Computed values

## RbAgHgSe₂ (No. 12), (010) face, 6.6 Å film
HSEsol results
calculated minimum direct band gap: 1.883 eV

## Mg₃Rh₃In (No. 166), neutral In on the Mg site, 28-atom cell, from the pure elements
SCAN+rVV10 results
remark: doubtful: it includes the strain energy of another functional's geometry
E_f: -0.22 eV

## Ta₂WRu (No. 225), neutral W monovacancy, 32-atom cell, from the pure elements
N12 results
E_f: 2.02 eV

## Ti₂CrCN₂ (No. 71), (001) face, 13.3 Å film
HISS results
work function φ: 3.19 eV

## ScGa₃Al₃N₇ (No. 160)
MACE-MPA-0 (machine-learned potential) results
C44: 109.4 GPa
ν (Hill average): 0.259

## PtNi₃Si₄ (No. 11), (010) face, 3.4 Å film
r2SCAN+rVV10 results
mean density of states in a window of roughly ±0.2 eV centred on EF: 0.426 states/eV per atom

## TiTa₂NbC₄ (No. 123), (110) face, 8.8 Å film
DFT-PBEsol results
surface formation energy: 1.73 J m-2

## ordered In₀.₂₅Al₀.₀₆₂₅Ga₀.₆₈₇₅As₀.₇₅Sb₀.₂₅ (No. 156)
DFT-HSE06 results
calculated largest Eg near the Fermi energy: 0.226 eV
calculated energy gap between occupied and unoccupied states: 0.226 eV

## VPtSe3Te (Pm), sheet, 2 layers
DFT (LDA) results
mean density of states in a window of roughly ±0.2 eV centred on EF: 0.444 states/eV per atom
electron spin polarization in an energy window around EF: 64.95 %
largest atomic spin magnetic moment: 0.927 μ_B

## HP2-silicon(IV) sulfide, substitutional Cu on the Si site (site 2 of 3), 1 in 12
DFT-r2SCAN results
substitution energy: 3.90 eV

## Nb5Cu (P2/m)
MACE-MPA-0 (machine-learned potential) results
polycrystalline shear modulus in the Voigt-Reuss-Hill approximation: 42.88 GPa
VRH Young's modulus: 118.5 GPa
ν (Hill average): 0.382
isotropic aggregate VP: 5.139 km s⁻¹
polycrystalline shear wave velocity: 2.249 km s⁻¹
Debye temperature from elastic wave velocities: 292.7 K

## Pd₂TlSe₃ (No. 164), substitutional Al on the Tl site, 25% Al
r2SCAN+rVV10 results
calculated energy gap between occupied and unoccupied states: 0.000 eV